Computed values

Within PBE0-D3(BJ)//ωB97X-D3(BJ), the pre-reaction complex of the gas-phase protolysis Ti(OH)F₃ + H₂O → Ti(OH)₂F₂ + HF (spin-zero state) (remark: not checked against measurements) is found to have a 298 K enthalpy referenced to the isolated reactants of -39.6 kJ/mol.

The S_As-Ga_As complex in zinc-blende GaAs (global-minimum configuration found for each charge state) was studied in r2SCAN meta-GGA (remark: the spin is unsure), where its charge-state transition level (1+/0) referenced to the VBM equals 0.07 eV, its d(ET − EV)/dp, +1/0 level equals -5 meV/GPa and its pressure derivative of the (+1/0) level depth below the conduction-band minimum equals 116 meV/GPa.

Within HISS + one-dimensional multiphonon theory with HSE06 coupling, B on Si's site next to Mg on Si's site in 4H-SiC [P63mc] (on the quasi-cubic site of Si and the quasi-cubic site of Si, net spin 3 μB at charge 0 and 2 μB at charge -1, in a metastable form at charge -1) (remark: the spin is unsure; the carrier changes its orbital on the way; near or past the s-wave limit, so it only shows fast capture; such values missed their lab check badly, and real capture can be far faster) is found to have a direct non-radiative multiphonon capture cross-section for holes at room temperature, defect initially in charge state -1 of 8.8e-15 cm².

Within HSE06 on r2SCAN geometries, a metal with a share of the trapped electrons at interstitial H (charge -1; with two electrons trapped on metals) in non-crystalline In–Ga–Zn oxide with [In]:[Ga]:[Zn] = 1:1:4 (remark: such values missed their lab check; a learned potential made the glass; most sites may ionize in a larger cell; most sites include a lasting rearrangement of the glass; most sites are probably less stable than at charge +1) is found to have a zinc-67 quadrupolar coupling magnitude C_Q averaged across 15 sites where the atom is zinc of 18.4 MHz, a min abs(C_Q) of ⁶⁷Zn over 15 sites where the atom is Zn of 12.2 MHz, a maximum absolute nuclear quadrupole coupling constant C_Q of zinc-67 among 15 sites where that atom is zinc of 31.9 MHz and a ⁶⁷Zn C_Q magnitude std. dev. (1σ, 15 Zn sites) of 6.0 MHz.

Within DD-r2SCAN + one-dimensional multiphonon theory with HSE06 coupling, a Sb_Ga center in monoclinic Ga₂O₃ (Ga sublattice position coordinated by 6 O atoms, mean separation 2.00 Å, total spin magnetization 0 μB (charge state +2), 1 μB (charge state +1)) (remark: one charge is never the lowest (negative U); from an extrapolated curve; near or past the s-wave limit, so it only shows fast capture; such values missed their lab check badly, and real capture can be far faster) is found to have an electron-capture cross section of the +2 charge state at room temperature, direct multiphonon process of 8.3e-12 cm².

Within HSE06 on r2SCAN geometries, an O atom (neighbours Ga at 1.97 Å (which has 4 O), In at 2.17 Å (5 O), In at 2.22 Å (6 O), In at 2.24 Å (5 O); 2.65 Å from the defect) at an O vacancy (charge 0; the missing O was bonded to 4 In; nearest metals In at 1.8 Å, In at 1.9 Å, In at 2.4 Å, In at 2.5 Å and Ga at 3.5 Å) in amorphous In-Ga oxide (In:Ga = 2:1) (remark: such values missed their lab check; a learned potential made the glass) is found to have a ¹⁷O quadrupolar coupling constant C_Q of 1.68 MHz and a ηQ of 0.44.

Cl trapped at a vacancy of W in WSi₂ [I4/mmm, #139] (Cl coordinated by 5 Si) was studied in r2SCAN meta-GGA, where its shortest Cl-Si interatomic distance equals 2.07 Å and its Cl offset from the closest perfect-lattice W position (a vacancy) equals 0.90 Å.

Within HSE06 hybrid DFT, an In_Hf center in polar orthorhombic HfO₂ [Pca2₁, #29] (μ_tot(q = +1) = 2 μB, μ_tot(q = 0) = 1 μB) (remark: the same atoms are lower as another defect; such values missed their lab check) is found to have an effective phonon energy at charge +1, +1/0 configuration coordinate of 26 meV, a relaxation energy in charge state 0, from the equilibrium geometry of charge state +1 of 1.31 eV, a Huang–Rhys factor S for relaxation in charge state 0 from the geometry of charge state +1 of 38, an effective phonon energy at charge 0, +1/0 configuration coordinate of 30 meV and a PL FWHM (0 K, electron capture, initial charge +1) of 0.55 eV.

tetragonal (P42/nmc) Hf0.75Zr0.25O2 with Ca on 3.12% of the cation sites and compensating vacancies on 1.56% of the O sites (stress-free, one quasi-random Hf23Zr8CaO63 cell) was studied in r2SCAN+rVV10 (remark: not checked against measurements), where its min(apc, bpc, cpc) equals 5.067 Å, its pseudocubic lattice parameter bpc, with apc ≤ bpc ≤ cpc equals 5.068 Å and its largest pseudocubic lattice parameter equals 5.172 Å.

Within PBEsol on r2SCAN geometries, a Pt_C center in WC [P6̄m2, #187] (chemical potentials bounded by the elemental phases or spontaneous vacancy formation, competing compounds not considered) (remark: not checked against measurements) is found to have a solution energy of Pt under W-rich conditions, relative to bulk Pt of 7.75 eV and a solution energy of Pt under C-rich conditions, relative to bulk Pt of 8.24 eV.

Within r2SCAN+rVV10, a T-phase (P42/nmc) ZrO₂ (101) film with 6 layers of metal ions and vacuum on both sides (indexed with a = 3.6 Å, b = 3.6 Å, c = 5.2 Å, clean slab, 1 Zr replaced by Ba in the middle layers, with 1 O vacancy, per 45 Å² cell) (remark: not checked against measurements; includes the doped film's leaving its phase) is found to have an avg. effective CN of Ba of 8.2, an average Ba bond length of 2.615 Å, a ⟨q_Bader⟩ of Ba of 1.54 e, a d_min(Ba–V_O) of 1.86 Å and an average change in bond vectors far from the dopants of 0.25 Å.

Within r2SCAN+rVV10, wurtzite-type AlN with magnesium substituted on 16.7% and zirconium on 16.7% of the cation sites (film orientation (0001), biaxial strain +2%, one Al₃₂Mg₈Zr₈N₄₈ SQS, switching path: uniform, via layered hexagonal) is found to have an average anion displacement during polarization switching, measured against the cations of 0.971 Å and an effective charge per anion over the polarization reversal path of -3.05 e.

chlorine substituting for oxygen in amorphous indium zinc oxide with In:Zn = 5:1 (at an O site with original In–O bond lengths of 2.04, 2.07 and 2.11 Å) was studied in HSE06 (relaxed in HSE06) (remark: a learned potential made the glass; not checked against measurements; one site in one model; one of its charges may have a lower form; it settled at another place or with other bonds), where its charge-state transition level (1+/1-) under the CBM equals -2.09 eV.

Within r2SCAN meta-GGA, an In atom (bonded to 5 O; to 6 O without the defect; 2.57 Å from the defect) at an O vacancy holding one H (charge -1; as H on metal; the missing O was bonded to 1 In, 1 Ga and 1 Zn; nearest metals Ga at 1.8 Å, Zn at 2.5 Å, In at 2.6 Å, Zn at 3.0 Å and In at 3.5 Å) in non-crystalline In–Ga–Zn oxide with [In]:[Ga]:[Zn] = 4:2:3 (remark: not checked against measurements; a learned potential made the glass; it may ionize in a larger cell; metals trap two of the electrons, and in HSE06 such forms are almost never as stable as charge +1; without the cell's charged background, about 0.2 eV higher per unit of positive charge; with the core hole its sign may differ) is found to have an In 1s binding energy shift without final-state effects, relative to the In average in the defect-free film of 0.48 eV and an In 1s binding energy shift in the initial-state approximation, relative to the same atom without the defect of 0.25 eV.

A Zn atom (bonded to 4 O; 2.37 Å from the defect) (the lower in shift of 2 such) at interstitial H (charge -1; as H on metal; nearest metals Zn at 1.6 Å, Zn at 2.4 Å, Zn at 2.4 Å, Zn at 2.7 Å and Zn at 3.2 Å) in amorphous indium-zinc oxide (1:3 In:Zn) was studied in r2SCAN meta-GGA (remark: not checked against measurements; a learned potential made the glass; usually not the lowest form at this charge; includes a lasting rearrangement of the glass; without the cell's charged background, about 0.2 eV higher per unit of positive charge; with the core hole its sign may differ), where its Zn 1s binding energy shift without final-state effects, relative to the Zn average in the defect-free film equals -0.54 eV and its Zn 1s binding energy shift in the initial-state approximation, relative to the same atom without the defect equals -0.16 eV.

Within PBE0-D3(BJ) on r2SCAN+rVV10 geometries, the reaction Sn-O + HCl → Sn-Cl + H-O of one molecule with one Sn-O bond in amorphous SnO2 (mean over 3 typical bonds) (remark: the same calculation in r2SCAN+rVV10 missed its lab check on reaction energies; a learned potential made the glass; the search is unsure in glasses with a metal; many such bonds gave no path; at some sites the attacked bond doesn't fully break; at some sites it includes a lasting rearrangement of the glass) is found to have an overall reaction energy from the free gas molecule and guest-free glass to the product (negative if downhill) of 2.01 eV.